compound, space group, system, functional, remark, surface energy [J/m2]
orthorhombic Hg3Te2I2, "Cmm2, No. 35", (110) face, r²SCAN+rVV10, may be polar, 0.48
hexagonal Mo2SiAs, "P-6m2, No. 187", (11-20) face, GGA-PBEsol, -, 2.39